Computed values

At the DFT (r2SCAN) level, a (10-10)-oriented surface of hexagonal NiZn3 (P6_3/mmc) (remark: on (10−10), next to Ni) shows an energy of H2's fragments side by side in r2SCAN of -0.12 eV. At the DFT (r2SCAN) level, a (100)-oriented surface of triclinic Ba3Fe3N5 (P-1) (remark: on (100), next to Ba, Fe and N) shows an energy of H2's fragments side by side in r2SCAN of -0.80 eV. According to DFT (r2SCAN), the (010) surface of CrB-type ScSi (Cmcm) (remark: on (010), next to Sc) has an energy of H2's fragments side by side in r2SCAN of -0.21 eV. At the DFT (r2SCAN) level, a (110)-oriented surface of tetragonal NbMnFe2Sn8 (P422) (remark: on the first side of (110), next to Mn and Nb) shows an energy of H2's fragments side by side in r2SCAN of -1.00 eV. At the DFT (r2SCAN) level, a (100)-oriented surface of tetragonal Sc8InS4 (I4/m) (remark: on (100), next to Sc) shows an energy of H2's fragments side by side in r2SCAN of -1.76 eV. According to DFT (r2SCAN), the (100) surface of YMgO (Cmce) (remark: on the Y side of (100), next to Y) has an energy of H2's fragments side by side in r2SCAN of -1.70 eV and a transition-state energy for splitting H2 in r2SCAN of 0.05 eV. According to DFT (r2SCAN), a (130)-oriented surface of orthorhombic barium zincate (BaZnO2) (Cmcm) (remark: on (130), next to O and Zn) has an energy of H2's fragments side by side in r2SCAN of -0.78 eV. According to DFT (r2SCAN), a (001)-oriented surface of monoclinic Mg18Ni8CdInSb8Te12 (Pm) (remark: on the second side of (001), next to Cd, In and Ni) has an energy of H2's fragments side by side in r2SCAN of -0.27 eV. According to DFT (r2SCAN), a (01-12)-oriented surface of rhombohedral holmium(III) sulfide (Ho2S3) (R-3c) (remark: on (01−12), next to Ho and S) has an energy of H2's fragments side by side in r2SCAN of 1.13 eV. According to DFT (r2SCAN), a (114)-oriented surface of orthorhombic Mg8TiHg5Zn2 (Pmm2) (remark: on the second side of (114), next to Mg and Ti) has an energy of H2's fragments side by side in r2SCAN of -0.58 eV. At the DFT (r2SCAN) level, a (100)-oriented surface of orthorhombic RbW2O6 (Pmma) (remark: on (100), next to Rb and W) shows an energy of H2's fragments side by side in r2SCAN of -0.20 eV. At the DFT (r2SCAN) level, a (110)-oriented surface of orthorhombic CaNiGe2 (Cmcm) (remark: on (110), next to Ge and Ni) shows an energy of H2's fragments side by side in r2SCAN of 0.00 eV. At the DFT (r2SCAN) level, a (001)-oriented surface of orthorhombic Y2IrGe6 (Cmce) (remark: on (001), next to Ge) shows an energy of H2's fragments side by side in r2SCAN of -0.68 eV. At the DFT (r2SCAN) level, a (100)-oriented surface of orthorhombic Li4MgO3 (Pbcn) (remark: on (100), next to Li and O) shows an energy of H2's fragments side by side in r2SCAN of -0.01 eV. According to DFT (r2SCAN), a (011)-oriented surface of monoclinic Co4SiP3 (Pm) (remark: on the SiP side of (011), next to Co and Si) has an energy of H2's fragments side by side in r2SCAN of -0.76 eV. According to DFT (r2SCAN), a (001)-oriented surface of tetragonal Pa2GeSe (I4_1/amd) (remark: on (001), next to Ge and Pa) has an energy of H2's fragments side by side in r2SCAN of -0.17 eV. According to DFT (r2SCAN), a (0001)-oriented surface of rhombohedral Zr3Tl2N2 (R-3m) (remark: on (0001), next to Tl) has an energy of H2's fragments side by side in r2SCAN of 0.61 eV. According to DFT (r2SCAN), a (110)-oriented surface of orthorhombic La2ThSiTe3 (P2_12_12_1) (remark: on (110), next to La and Si) has an energy of H2's fragments side by side in r2SCAN of -0.88 eV. According to DFT (r2SCAN), a (1-10)-oriented surface of triclinic ScHf6TaGe16 (P1) (remark: on the HfTaGe6 side of (1−10), next to Hf and Ta) has an energy of H2's fragments side by side in r2SCAN of -0.45 eV. According to DFT (r2SCAN), a (111)-oriented surface of monoclinic K6Bi2O (C2/c) (remark: on (111), next to K and O) has an energy of H2's fragments side by side in r2SCAN of -1.10 eV. At the DFT (r2SCAN) level, a (001)-oriented surface of monoclinic Sr4WO7 (P2_1) (remark: on (001), next to O and Sr) shows an energy of H2's fragments side by side in r2SCAN of -0.88 eV. At the DFT (r2SCAN) level, the (01-11) surface of MgPt2Ga2 (P-3m1) (remark: on (01−11), next to Pt) shows an energy of H2's fragments side by side in r2SCAN of -0.33 eV. At the DFT (r2SCAN) level, a (100)-oriented surface of tetragonal RbKCaSnO4 (I-4) (remark: on (100), next to Ca, K and O) shows an energy of H2's fragments side by side in r2SCAN of -0.80 eV. At the DFT (r2SCAN) level, the (110) surface of MgNiCuSn (F-43m) (remark: on (110), next to Cu, Mg and Ni) shows an energy of H2's fragments side by side in r2SCAN of -0.49 eV.